orthorhombic ordered Sc0.8Ga0.2N in Immm, No. 71, (010)-oriented surface, 8.9 Å thick film
functional: hybrid DFT (HSE06)
calculated Eg (direct): 1.666 eV